Calculated properties

the reaction Mo((CH3)3CN)(N(CH3)2)* → Mo(N(CH3)2)* + (CH3)3CN* on Mo(321) / harmonic transition-state theory on r2SCAN+rVV10//rev-vdW-DF2 (remark: the same calculation in rev-vdW-DF2 missed its lab check on barriers) / log10 of the reverse reaction rate per site in s⁻¹ at unit coverages and 300 °C: 6.7
SiClCH3* → SiCH3* + Cl* on the Si-terminated tetragonal MoSi2(112) surface / harmonic transition-state theory on RPBE//rev-vdW-DF2 (remark: the surface itself rearranges) / log10 of the reverse reaction rate per site in s⁻¹ at unit coverages and 300 °C: 5.8
the reaction MoO2(NH3)Cl* → MoO2Cl* + NH3* on Mo/N-terminated β-Mo2N(001) / harmonic transition-state theory on rev-vdW-DF2 (remark: this method missed its lab check on barriers; the program warned about an electronic state; DFT didn't follow the whole path) / log10 of the reverse reaction rate per site in s⁻¹ at unit coverages and 300 °C: 10.3
elementary step Si2H6_ad → 2 SiH3_ad on Ru(0001) with an O precoverage of 5.9 × 10¹⁴ atoms/cm², cell cross-section 1.02 nm^2 / harmonic transition-state theory on optB88-vdW//rev-vdW-DF2 (remark: the same calculation in rev-vdW-DF2 missed its lab check on clean surfaces' barriers) / log10 of the reverse reaction rate per site in s⁻¹ at unit coverages and 300 °C: 6.6 / log10 of the reactive sticking coefficient at 300 °C, neglecting site blocking by the layer: 0.0